With DFT-PBEsol, we obtain for wurtzite AlN with In on 8.33% of the cation sites, with the dopants filling adjacent basal planes in turn (stress-free, Al44In4N48 cell) a longitudinal sound speed along c at open circuit of 10.02 km/s.

Calculations on diffusion of the Ag_Mo-V_Mo complex in Mo (path: the lowest for long-range travel) with DFT (r2SCAN) (remark: the same calculation in PBEsol missed its lab check) yield a lowest principal value of the saddle's elastic dipole less the ground state's orientation average (positive if it expands the crystal) of -3.1 eV, a middle principal value of the saddle's elastic dipole less the ground state's orientation average (positive if it expands the crystal) of 0.9 eV and a highest principal value of the saddle's elastic dipole less the ground state's orientation average (positive if it expands the crystal) of 4.2 eV.